Compound, Space group, System, Functional, Remark, Result, experiment
CsKPdBr4, Pmmm, -, PBE, -, lowest zone-center optical phonon frequency (negative if imaginary) 42.34 cm^-1; mean electronic dielectric constant ε_∞ 2.888, -
ZrNiSi4, P2/c, -, MACE-MPA-0 (machine-learned potential), -, lowest zone-center optical phonon frequency (negative if imaginary) -76.82 cm^-1, -
Na2LiF3, P-3m1, -2% (0001) biaxial strain, PET-OMAD-S (machine-learned potential), -, lowest zone-center optical phonon frequency (negative if imaginary) 133.1 cm^-1, -
CaMg2Bi2, P-3m1, -, WC, -, lowest zone-center optical phonon frequency (negative if imaginary) 60.26 cm^-1, -
Sc2ZnSnO6, P-6m2, -, rigid-ion Morse (force field), -, lowest zone-center optical phonon frequency (negative if imaginary) 65.79 cm^-1, -
AgLaO2, R-3m, -, LDA, -, lowest zone-center optical phonon frequency (negative if imaginary) 40.59 cm^-1; mean electronic dielectric constant ε_∞ 6.019; direction-averaged n(0) 2.454; optical birefringence (extraordinary minus ordinary) -0.144, -
Ir2CoNiAl4, P4/mmm, -, PET-OMat-S (machine-learned potential), -, lowest zone-center optical phonon frequency (negative if imaginary) 106.0 cm^-1, -
PbZn4Se3Te2, R3m, -, SevenNet-l3i5 (machine-learned potential), -, lowest zone-center optical phonon frequency (negative if imaginary) 12.47 cm^-1, -
BiSbSe3, -, "free-standing 2D crystal, ε_biax = +1.2% in plane", PBEsol, -, lowest zone-center optical phonon frequency (negative if imaginary) 44.82 cm^-1, -
Ga3InN4, I4/mmm, -, MACE-MPA-0 (machine-learned potential), -, lowest zone-center optical phonon frequency (negative if imaginary) -150.1 cm^-1, -
Ge3Si, C2/m, +3% uniaxial strain along [001], LDA, -, lowest zone-center optical phonon frequency (negative if imaginary) 60.64 cm^-1, -
MnWPAs, P3m1, -, MACE-MPA-0 (machine-learned potential), not the ground state, lowest zone-center optical phonon frequency (negative if imaginary) 134.7 cm^-1, -
WMoSe4, P-6m2, +2% biaxial strain in the (0001) plane, PBE+D3(BJ), -, lowest zone-center optical phonon frequency (negative if imaginary) 27.11 cm^-1, -
LiLaCdAs2, Pmmm, on the lattice of LiLaCdP2, PBEsol, -, lowest zone-center optical phonon frequency (negative if imaginary) 35.11 cm^-1, -
HgSiNAs, P3m1, -, MACE-MPA-0 (machine-learned potential), -, lowest zone-center optical phonon frequency (negative if imaginary) 41.64 cm^-1, -
TiVO4, P2, -, PET-OMat-S (machine-learned potential), -, lowest zone-center optical phonon frequency (negative if imaginary) -25.48 cm^-1, -
hcp Cu, P63/mmc, +1% biaxial strain in the (0001) plane, EAM (force field), -, lowest zone-center optical phonon frequency (negative if imaginary) 115.5 cm^-1, -
cubic CsO4Cl, F-43m, +0.5% uniaxial strain along [110], PBE, -, lowest zone-center optical phonon frequency (negative if imaginary) 17.16 cm^-1; mean electronic dielectric constant ε_∞ 2.088; direction-averaged n(0) 1.445, unstrained CsO4Cl (Pnma): refractive index 1.48 (at 589 nm)
AsGaAlP3, P3m1, -, PET-OMat-S (machine-learned potential), -, lowest zone-center optical phonon frequency (negative if imaginary) 55.70 cm^-1, -
Cu6S5Te, P3m1, -, PET-OMat-S (machine-learned potential), -, lowest zone-center optical phonon frequency (negative if imaginary) 23.83 cm^-1, -
YScN2, C2/m, -, SevenNet-0 (machine-learned potential), -, lowest zone-center optical phonon frequency (negative if imaginary) 143.3 cm^-1, -
GaAl2P2As, Imm2, [001]–[100] shear strain: +3%, GFN1-xTB (tight binding), -, lowest zone-center optical phonon frequency (negative if imaginary) 82.49 cm^-1, -
SnSi3, R3m, -, PBEsol, -, lowest zone-center optical phonon frequency (negative if imaginary) 72.36 cm^-1, -
GaAlP2, R3m, -, PBEsol, -, lowest zone-center optical phonon frequency (negative if imaginary) 71.50 cm^-1; mean electronic dielectric constant ε_∞ 9.437; direction-averaged n(0) 3.072, -